Calculated properties

## Ru3 Ta1 (Pm-3m)
DFT-r2SCAN results
volume per atom: 14.6 Å³ per atom

## β-InSe (P63/mmc), at 1.5 GPa
MACE-MPA-0+D3(BJ) (machine-learned potential) results
volume per atom: 29.0 Å³ per atom

## Al3 As2 Ga3 N4 (Pmm2), +2% uniaxial strain along [010]
MS2 results
density of states N(E) averaged over approximately E_F ± 0.4 eV: 0.091 states/eV per atom

## Fe8 Hf3 Nb1 (P3m1), -0.8% uniaxial strain along [0001]
SevenNet-l3i5 (machine-learned potential) results
strain energy: 0.521 meV/atom
uniaxial stress (tension positive): -1.501 GPa

## P4 Ta1 (P4/mmm)
DFT (LDA) results
remark: doubtful
density of states N(E) averaged over approximately E_F ± 0.4 eV: 0.356 states/eV per atom

## SiSn (P-3m1)
RPBE results
density of states N(E) averaged over approximately E_F ± 0.4 eV: 0.149 states/eV per atom

## Ba3IrMn2O9 (R3m)
rSCAN results
remark: doubtful: it includes the strain energy of another functional's geometry
enthalpy of formation: -2.34 eV/atom

## Al1 Cu1 Pt2 (P4/mmm), +2.4% uniaxial strain along [001]
DFT (LDA) results
density of states N(E) averaged over approximately E_F ± 0.2 eV: 0.203 states/eV per atom
strain energy: 3.786 meV/atom
uniaxial stress (tension positive): 3.680 GPa

## 2H-WSe2, +3.6% biaxial strain in the (0001) plane
GFN1-xTB (tight binding) results
lowest optical phonon frequency at Γ (imaginary shown as negative): 20.32 cm-1

## TiAl (P4/nmm), +2% uniaxial strain along [110]
RPBE results
volume per atom: 17.0 Å³ per atom

## WTiS2Se2 (P3m1)
optB88-vdW results
density of states N(E) averaged over approximately E_F ± 0.4 eV: 0.283 states/eV per atom

## In2AlP3 (P3m1)
HSEsol results
computed energy band gap: 1.93 eV

## Al1 As2 Ga1 (P-4m2), on the lattice of AlGaP2
GW (G₀W₀@PBE) results
computed energy band gap: 1.86 eV

## GaAl3P3As (Cm), -1% biaxial strain in the (001) plane
PET-MAD-S 1.6+D3(BJ) (machine-learned potential) results
strain energy: 1.858 meV/atom
mean in-plane stress σ_∥ (positive = tensile): -1.461 GPa

## As1 Ga4 In2 P5 (Cm), -3.6% uniaxial strain along [100]
revPBE results
computed energy band gap: 0.90 eV

## Co3 Mn2 Ni3 (P-4m2), +1% uniaxial strain along [001]
DFT-PBE results
density of states N(E) averaged over approximately E_F ± 0.2 eV: 1.410 states/eV per atom
spin polarization around the Fermi energy: 9.73 %
largest single-site spin moment (m_max): 2.918 Bohr magnetons
strain energy: 0.560 meV/atom
uniaxial stress (tension positive): 1.322 GPa

## Ag1 H2 O2 P1 (C2/m)
HSE06@PBE results
computed energy band gap: 3.73 eV

## Hf3WO8 (Cmmm)
DFT-PBE results
remark: doubtful
density of states N(E) averaged over approximately E_F ± 0.4 eV: 0.522 states/eV per atom

## Ca1 O3 Sn1 (R3m), at 16 GPa
DFT (LDA) results
computed energy band gap: 2.93 eV
measured: Ca1 O3 Sn1 (orthorhombic perovskite, Pnma) at ambient pressure: band gap 4.4 eV

## SrNiMnAs2 (I-4m2)
optB88-vdW results
density of states N(E) averaged over approximately E_F ± 0.2 eV: 0.571 states/eV per atom
spin polarization around the Fermi energy: 56.08 %
largest single-site spin moment (m_max): 3.036 Bohr magnetons

## HfSiC2 (P63mc), +0.5% biaxial strain in the (10-10) plane
DFT-PBEsol results
lowest optical phonon frequency at Γ (imaginary shown as negative): 44.53 cm-1

## Al1 In1 N2 (R-3m), +1% biaxial strain in the (0001) plane
WC results
volume per atom: 10.6 Å³ per atom

## F6 Ni1 Pt1 (R-3), +0.75% biaxial strain in the (0001) plane
LDA+U results
magnetic moment per atom: 0.25 Bohr magnetons per atom
measured: unstrained F6 Ni1 Pt1 (LiSbF6 type, R-3): saturation moment per atom 0.136 μB (4.2 K, magnetization vs 1/H)

## Mo1 O6 W1 (P4/mmm), +1.5% biaxial strain in the (001) plane, other dimensions held
HSE06@PBE results
computed energy band gap: 1.70 eV

## CdZnS2 (P3m1)
B3PW91 results
computed energy band gap: 2.68 eV

## Bi1 Mn1 O3 (R3)
optB86b-vdW results
remark: not the ground state
magnetic moment per atom: 0.20 Bohr magnetons per atom
measured: Bi1 Mn1 O3 (perovskite): saturation moment per atom 0.72 μB

## F2 H2 In1 Li1 (R3m), at 8 GPa
RPBE results
hole effective mass (harmonic mean over directions): 0.784 m_0

## Cd2 S1 Se1, freestanding sheet
DFT-PBEsol results
remark: doubtful
E_vac − E_VBM: 4.91 eV

## C1 Eu1 O3 (R3m)
DFT-PBE results
remark: without LO-TO splitting
top zone-centre optical mode: 1387 cm-1

## Pb2Au3Sb3O8 (R32)
SevenNet-0 (machine-learned potential) results
remark: without LO-TO splitting
top zone-centre optical mode: 362 cm-1

## L10 TiGa, +2.4% uniaxial strain along [001], other dimensions held
DFT-PBE results
density of states N(E) averaged over approximately E_F ± 0.2 eV: 0.741 states/eV per atom
average v_F: 4.105 10⁵ m/s
strain energy: 4.438 meV/atom
uniaxial stress (tension positive): 4.214 GPa

## Co2HfGa2 (I4/mmm), +2% uniaxial strain along [001]
SevenNet-l3i5 (machine-learned potential) results
strain energy: 0.990 meV/atom
uniaxial stress (tension positive): 1.143 GPa